First-principles data

Within r2SCAN + transition-state theory with r2SCAN vibrations, a single W adatom on the Si-terminated C11b WSi₂(112) surface (outermost atoms shifted to the lowest-energy configuration found without enlarging the as-cut cell) (remark: this method missed its lab check on pure metals' adatoms; its lowest form is W on Si's site plus Si adatom; a lower path may exist; may depend on the cell's size; uses lower magnetic states in which it wasn't relaxed; this form of the face wouldn't be stable in equilibrium) is found to have a log10 of the defect's own diffusion coefficient in cm²/s at 300 °C (along [11-1]) of -14.7.
the aqueous cleavage of the Si-C bond of Si(OH)-CH2 at a corner of the cage Si4(CH2)6, whose other corners bear H (a cluster model of SiC) by acid hydrolysis with H3O⁺ (3 further explicit waters, etchant at 1 mol/L, dissociative path) was studied in r2SCAN-D4/SMD//B3LYP-D4 (remark: this method missed its lab check; no saddle was found, so a constrained structure stands in for it; probably too high, as the hydronium must stay beside the bond), where its Gibbs energy of the second transition state relative to the separated reactants (Si-O forms, 25 °C) equals 72.7 kJ/mol.